Calculated properties

## second intermediate in the aqueous cleavage of the Si-Si bond of Si(OSiH3)(SiH3)(OH)-SiH3 (a cluster model of silicon with oxygen) by water, 3 further explicit waters, in pure water, associative path; at this point: with the bond broken and a new group on the center
B3LYP-D4/C-PCM results
Si-Si distance (bond to the leaving group): 4.142 Å

## third transition state in the aqueous cleavage of the Si-Si bond of SiH(SiH3)2-SiH3 (a cluster model of silicon) by NH2O⁻, 3 further explicit waters, etchant at 1 mol/L, associative path; at this point: Si-O forms and H transfer
B3LYP-D4/C-PCM results
Si-Si distance (bond to the leaving group): 4.374 Å
magnitude of the imaginary frequency: 1090 cm-1
Si-O distance (forming bond): 2.276 Å
angle between the forming bond and the bond to the leaving group: 42 degrees

## aqueous SiF-Si at a corner of a ten-atom cage cut from silicon and capped with H, as on a (111) face, before the bond indicated by the dash is attacked
B3LYP-D4/C-PCM results
Si-Si distance (bond to the leaving group): 2.349 Å

## gas-phase oxidative addition Ru(chd)(CO)2 + Si2H6 → Ru(SiH3)2(chd)(CO)2, chd: 1,3-cyclohexadiene
ωB97X-D3(BJ) results
remark: the path may end in a higher isomer of the product
Si-Si distance (broken bond, in the product): 4.69 Å
Si-Si Mayer bond order (broken bond, in the product): 0.00
Ru-Si distance (shorter new bond in the product): 2.42 Å
Ru-Si Mayer bond order (shorter new bond in the product): 0.78
Ru-Si distance (longer new bond in the product): 2.43 Å
Ru-Si Mayer bond order (longer new bond in the product): 0.75

## the first intermediate in the aqueous oxidation of the Si-Si bond of SiF-Si across the dimer of a nine-atom cage cut from Si(100) and capped with H (a cluster model of silicon) by HO2⁻, 3 further explicit waters, etchant at 1 mol/L, multistep oxidation; at this point: adduct
B3LYP-D4/C-PCM results
Si-Si distance (bond to the leaving group): 2.388 Å
Si-O distance (new bond): 1.703 Å
angle between the new bond and the bond to the leaving group: 126 degrees

## intermediate in the aqueous oxidation of the Si-Si bond of Si(OH)2-Si on an edge of a ten-atom cage cut from silicon and capped with H, as on a (100) face (a cluster model of silicon) by HO2⁻, 3 further explicit waters, etchant at 1 mol/L, multistep oxidation; at this point: adduct
B3LYP-D4/C-PCM results
Si-Si distance (bond to the leaving group): 2.400 Å

## intermediate in the aqueous oxidation of the Si-Si bond of SiH(OH)-SiH2 in the ring SiH(OH)(SiH2)4 (a cluster model of amorphous silicon) by peracetic acid, 3 further explicit waters, etchant at 1 mol/L, multistep oxidation; at this point: adduct
B3LYP-D4/C-PCM results
Si-Si distance (bond to the leaving group): 2.365 Å

## first intermediate in the aqueous cleavage of the Si-Si bond of SiH(OSiH3)2-SiH3 (a cluster model of silicon's native oxide) by F⁻, 3 further explicit waters, etchant at 1 mol/L, associative path; at this point: adduct
B3LYP-D4/C-PCM results
Si-Si distance (bond to the leaving group): 2.357 Å
Si-F distance (new bond): 1.840 Å
angle between the new bond and the bond to the leaving group: 86 degrees

## the first transition state in the aqueous cleavage of the Si-Si bond of Si(OH)3-SiH3 (a cluster model of silicon) by OH⁻, 1 further explicit water, etchant at 1 mol/L, associative path; at this point: Si-O forms and H transfer
B3LYP-D4/C-PCM results
Si-Si distance (bond to the leaving group): 2.336 Å
magnitude of the imaginary frequency: 188 cm-1
Si-O distance (forming bond): 2.356 Å
angle between the forming bond and the bond to the leaving group: 79 degrees

## first transition state in the aqueous cleavage of the Si-Si bond of Si(OH)3-SiH3 (a cluster model of silicon) by F⁻, 4 further explicit waters, etchant at 1 mol/L, associative path; at this point: Si-F forms
B3LYP-D4/C-PCM results
Si-Si distance (bond to the leaving group): 2.329 Å
magnitude of the imaginary frequency: 128 cm-1
Si-F distance (forming bond): 2.180 Å
angle between the forming bond and the bond to the leaving group: 76 degrees

## second transition state in the aqueous oxidation of the Si-Si bond of Si(OH)3-SiH3 (a cluster model of silicon) by peracetic acid with HF, 3 further explicit waters, etchant at 1 mol/L, its parts already together, multistep oxidation; at this point: Si-O forms, Si-Si breaks, O-O breaks and H transfer
B3LYP-D4/C-PCM results
Si-Si distance (bond to the leaving group): 2.423 Å
magnitude of the imaginary frequency: 342 cm-1

## second intermediate in the aqueous cleavage of the Si-Si bond of SiF-Si at a corner of a ten-atom cage cut from silicon and capped with H, as on a (111) face (a cluster model of silicon) by HF, 3 further explicit waters, etchant at 1 mol/L, associative path; at this point: with the bond broken and a new group on the center
B3LYP-D4/C-PCM results
Si-Si distance (bond to the leaving group): 3.795 Å